{"formula": "AlY4As5", "sg": "I4/m", "xc": "PBEsol", "heat of formation [eV/atom]": -1.21}